Within DFT (r2SCAN), Ti migration by the interstitial mechanism in GaSb (F-43m) (zinc-blende, charge +1, unpaired electrons: 3) (remark: The search reached its limit of time before it had tried every likely hop, so a lower path is likelier than usual) is found to have an E_mig for 3D diffusion of 1.33 eV.
Within RPA+ on HSE06's orbitals, diffusion of interstitial hydrogen in fluorite-type CaF2 (charge state -1) (remark: this method missed its lab check) is found to have a barrier to long-range migration in 3D of 0.63 eV.
Diffusion of interstitial hafnium in θ-Al2O3 (C2/m) (charge state +4) was studied in hybrid DFT (HSE06) (remark: The lowest form distorts the whole of the smaller supercell, so paths through it had only the larger one's lighter search; In r2SCAN a form with the displaced host atom further from the guest, or the host further rearranged, lies up to 0.3 eV below the lowest compact form), where its ΔEm ([0 1 0] direction) equals 2.10 eV.
Within RPA+ on HSE06's orbitals, Mg migration by the interstitial mechanism in AlAs (zinc-blende, charge +2) is found to have a barrier to long-range migration in 3D of 1.06 eV.
Within RPA+ on r²SCAN's orbitals, diffusion of interstitial arsenic in zinc blende ZnSe (charge state -1) (remark: In r2SCAN, at the highest saddle, a mostly filled level lies 0.18 eV above the host's conduction edge, so with that method's gap the defect may not hold this charge there; this method missed its lab check) is found to have a barrier to long-range migration in 3D of 0.76 eV.
Within hybrid DFT (HSE06), arsenic-vacancy-assisted migration of arsenic-site sulfur in ordered zinc blende In0.5Ga0.5As (charge state +2) (remark: The search reached its limit of time before it had tried every likely hop, so a lower path is likelier than usual; The guest and the vacancy have formal charges of one sign, so they may repel, and be kept together only by the definition; this method missed its lab check) is found to have a barrier height for migration in the [0 1 0] direction of 2.32 eV.
Tantalum-vacancy-assisted migration of tantalum-site manganese in WC-type TaN (P-6m2) was studied in DFT (r2SCAN), where its E_mig within the (0 0 1) plane equals 3.13 eV, its max. ETS over solute jumps equals 1.92 eV and its 3D migration energy Em (upper bound) equals 4.22 eV.
Within hybrid DFT (HSE06), diffusion of interstitial iron in 4H-SiC (charge state +2) (remark: At the highest saddle the closed shell isn't the lowest electronic state; If the spin changes on the way, to 4 unpaired electrons, the barrier in r2SCAN could be as low as 2.48 eV; If the spin changes on the way, to 4 unpaired electrons, the barrier in HSE06 could be as low as 2.27 eV; If the spin changes on the way, to 2 unpaired electrons, the barrier in r2SCAN in the smaller cell could be as low as 2.63 eV; this method missed its lab check) is found to have an E_mig (within the (0 0 1) plane) of 3.42 eV.
Within RPA+ on HSE06's orbitals, diffusion of interstitial silver in hexagonal BN (charge state 0, unpaired electrons: 1) (remark: The program warned of lost_moment; this method missed its lab check) is found to have an E_mig (within the (0 0 1) plane) of 0.05 eV.
Zn migration by the interstitial mechanism in ilmenite-type ZnTiO3 (R-3) (charge: 2, path: the easiest) was studied in HSE06 on a learned potential's paths, where its migration energy barrier equals 1.25 eV.
Migration of the sulfur vacancy in B1 PbS (ion charge: -2, path: the easiest) was studied in r²SCAN+rVV10 on a learned potential's paths, where its migration energy barrier equals 1.56 eV.
Ru migration by the interstitial mechanism in ZnS (zinc-blende, charge 0, unpaired electrons: 2) was studied in DFT (r2SCAN) (remark: this method missed its lab check), where its barrier to long-range migration in 3D equals 0.65 eV.
Sc migration by the vacancy mechanism in Sc5Ge2Te2 (Cmce) (path: the easiest) was studied in r²SCAN on a learned potential's paths, where its migration energy barrier equals 1.70 eV.
Migration of the hafnium vacancy in monoclinic HfO2 (charge state -4) was studied in RPA+ on HSE06's orbitals (remark: not checked against measurements), where its migration barrier for the second-shortest hop (3.42 Å) equals 3.15 eV.
Within DFT (r2SCAN), Ge migration by the interstitial mechanism in MoS2 (P63/mmc) (bulk 2H, charge 0) (remark: r2SCAN's barrier changed by -0.16 eV from the smaller supercell to the larger, so it may not be converged in the cell's size) is found to have an E_mig within the (0 0 1) plane of 0.81 eV and a 3D migration energy Em (upper bound) of 3.74 eV.
Gallium-vacancy-assisted migration of gallium-site magnesium in zinc blende GaP (charge state -4) was studied in RPA+ on HSE06's orbitals (remark: The guest and the vacancy have formal charges of one sign, so they may repel, and be kept together only by the definition; In r2SCAN a form with the empty site further from the guest, or the host further rearranged, lies up to 0.3 eV below the lowest compact form; The r2SCAN search in 216 sites also met a path whose top is at only about 1.8 eV; this method missed its lab check), where its barrier to long-range migration in 3D equals 2.12 eV.
Diffusion of interstitial gold in wurtzite ZnO (charge state +1) was studied in hybrid DFT (HSE06) (remark: this method missed its lab check), where its barrier to long-range migration in 3D equals 1.12 eV.
S migration by the vacancy mechanism in C (Fd-3m) (diamond-cubic, on C's site, paired with a vacancy of C, charge 0) was studied in hybrid DFT (HSE06) (remark: The program warned of excitonic_instability at the lowest form or on the highest hop, so an electronic state may not be the lowest), where its E_mig for 3D diffusion equals 8.18 eV and its max. ETS over solute jumps equals 8.18 eV.
Cd migration by the interstitial mechanism in CdGaSbS (R3m) (charge: 2, path: the easiest) was studied in r²SCAN+rVV10 on a learned potential's paths, where its migration energy barrier equals 0.28 eV.
Migration of the lithium vacancy in rock salt LiCl (charge state -1) was studied in DFT (r2SCAN), where its migration barrier for the shortest hop (3.61 Å) equals 0.44 eV.
Titanium-vacancy-assisted migration of titanium-site tin in anatase TiO2 (I41/amd) (charge state -4) was studied in DFT (r2SCAN) (remark: The r2SCAN search in 96 sites also met a path whose top is at only about 2.1 eV), where its E_mig for 3D diffusion equals 2.55 eV and its max. ETS over solute jumps equals 2.55 eV.
Within hybrid DFT (HSE06), diffusion of interstitial indium in bixbyite Y2O3 (Ia-3) (charge state +1) is found to have an E_mig for 3D diffusion of 1.02 eV.
Within DFT (r2SCAN), diffusion of interstitial tantalum in bulk 2H-WSe2 (P63/mmc) (charge state 0, unpaired electrons: 5) (remark: If the spin changes on the way, to 1 unpaired electrons, the barrier in r2SCAN could be as low as 1.43 eV; If the spin changes on the way, to 3 unpaired electrons, the barrier in r2SCAN in the smaller cell could be as low as 1.36 eV) is found to have an E_mig within the (0 0 1) plane of 1.90 eV and a 3D migration energy Em (upper bound) of 3.15 eV.
Within CCSD(T) embedded in RPA+, diffusion of interstitial calcium in bixbyite In2O3 (charge state +2) (remark: this method missed its lab check) is found to have a barrier to long-range migration in 3D of 1.45 eV.
Within hybrid DFT (HSE06), diffusion of interstitial germanium in α-quartz SiO2 (charge state +2) (remark: this method missed its lab check) is found to have a barrier height for migration in the [0 0 1] direction of 0.19 eV.
Within CCSD(T) embedded in RPA+, Zn migration by the interstitial mechanism in Ga2O3 (β-phase, charge +2) (remark: this method missed its lab check) is found to have a barrier height for migration in the [0 1 0] direction of 0.68 eV.
Within DFT (r2SCAN), La migration by the interstitial mechanism in Si3N4 (P63/m) (β-phase, charge +3) is found to have a ΔEm ([0 0 1] direction) of 0.26 eV.
Within DFT (r2SCAN), diffusion of interstitial tungsten in wurtzite GaN (charge state +2, unpaired electrons: 2) (remark: this method missed its lab check) is found to have an E_mig (within the (0 0 1) plane) of 1.07 eV.
Diffusion of interstitial cobalt in monoclinic ZrO2 (P21/c) (charge state +2, unpaired electrons: 1) was studied in hybrid DFT (HSE06) (remark: If the spin changes on the way, to 3 unpaired electrons, the barrier in r2SCAN could be as low as 2.90 eV; If the spin changes on the way, to 3 unpaired electrons, the barrier in HSE06 could be as low as 2.59 eV), where its ΔEm ([1 0 1] direction) equals 3.14 eV.
Migration of the sodium vacancy in rock salt NaI (charge state -1) was studied in DFT (r2SCAN), where its migration barrier for the shortest hop (4.57 Å) equals 0.52 eV.
Migration of the oxygen vacancy in titanium tin oxide TiSn7O16 (Immm) (ion charge: -2, path: the easiest) was studied in r²SCAN on a learned potential's paths, where its migration energy barrier equals 1.28 eV.
Within r²SCAN on a learned potential's paths, O migration by the interstitial mechanism in La3YO6 (Ia-3) (charge: -2, path: the easiest) is found to have a migration energy barrier of 0.86 eV.